A surface Al atom (bonded to 3 N, and to O of the adsorbate; 1.7 Å below the adsorbate-free surface's top heavy atom) beside intact adsorbed EtOH on AlN(0001) with 3/4 ML of F (1 ML = one per top-layer Al atom) (surface coverage 1.00 nm⁻²) was studied in HSE06 ΔSCF on r2SCAN+rVV10 geometries (remark: its lab check passed, but had no case like this; the slab has an unscreened polarization field; the slab's own field lowers the top's lines by roughly 0.55 eV against the substrate's; its calibration, in a metal, may not carry over; a bond of the surface opens), where its Al 2p3/2 core ionization energy (relative to the vacuum level of the surface with no adsorbate, calibrated using one experimental peak) equals 80.36 eV.
Within r2SCAN ΔSCF on r2SCAN+rVV10 geometries, a surface Al atom (bonded to 7 Al, and to Cl and Ti of the adsorbate; 0.2 Å above the adsorbate-free surface's top heavy atom) beside the adsorbed product of the step TiCl4 → TiCl3* + Cl* on clean Al(111) surface (surface coverage 0.91 nm⁻²) (remark: its lab check passed, but had no case like this; the product may have lower forms) is found to have an Al 2p3/2 core-level binding energy relative to E$_{F}$ (calibrated against one experimental peak) of 73.07 eV, an Al 2p3/2 binding energy shift relative to the substrate peak of 0.42 eV, an initial-state contribution to the Al 2p3/2 core-level shift relative to the substrate peak of 0.46 eV and a final-state contribution to the Al 2p3/2 core-level shift relative to the substrate peak of -0.04 eV.
An Al atom (in C4H10Al; bonded to 2 C, and to 2 O of the surface) of reacted AlEt3 (split into C4H10Al (on Ga and O) and C2H5 (on Ga)) on bare β-Ga2O3(010) (coverage 0.73 per nm²) was studied in HSE06 ΔSCF on r2SCAN+rVV10 geometries (remark: its lab check passed, but had no case like this; the surface is metastable, as it has a lower form; its calibration, in a metal, may not carry over; other products may be lower), where its Al 2p3/2 core ionization energy (relative to the vacuum level of the surface with no adsorbate, calibrated using one experimental peak) equals 79.89 eV.
Within r2SCAN ΔSCF on r2SCAN+rVV10 geometries, an Al atom (in AlCl2; bonded to 2 Cl, and to 2 Pt of the surface) of the adsorbed product of the step AlCl3 → AlCl2* + Cl* on bare Pt(111) (coverage 0.94 per nm²) (remark: its lab check passed, but had no case like this; the program warned about the relaxation's electronic state; its calibration, in a metal, may not carry over; the product may have lower forms) is found to have an Al 2p3/2 core-level binding energy relative to E$_{F}$ (calibrated against one experimental peak) of 73.15 eV.
Within PBEsol ΔSCF on r2SCAN+rVV10 geometries, an Al atom (in C3H7AlO; bonded to O, and to 3 O of the surface) of the adsorbed product of the step O-H* + O-AlMe(OiPr)* → (O)2Al(OiPr)* + CH4 (earlier: AlMe2(OiPr) monomer binds at O-H and loses Me as CH4) on hydroxylated hexagonal La2O3(0001), with 10.0 OH per nm² (coverage 0.83 per nm²) (remark: its lab check passed, but had no case like this; one of several forms of this termination; the surface is metastable, as it has a lower form; its calibration, in a metal, may not carry over; the product may have lower forms; a little less sure, as it converged slowly) is found to have an Al 2p3/2 core ionization energy (relative to the vacuum level of the surface with no adsorbate, calibrated using one experimental peak) of 76.46 eV.
Within r2SCAN ΔSCF on r2SCAN+rVV10 geometries, a surface Al atom (bonded to 6 Ru and 4 Al, and to 2 C of the adsorbate; 0.2 Å below the adsorbate-free surface's top heavy atom) beside intact adsorbed (benzene)(1,3-cyclohexadiene)ruthenium on pristine RuAl(110) (surface coverage 1.00 nm⁻²) (remark: its lab check passed, but had no case like this; partly dissociated, with a bond stretched by over 18%; its calibration, in a metal, may not carry over; at best metastable, as a reacted form is lower) is found to have an Al 2p3/2 core-level binding energy relative to E$_{F}$ (calibrated against one experimental peak) of 72.05 eV.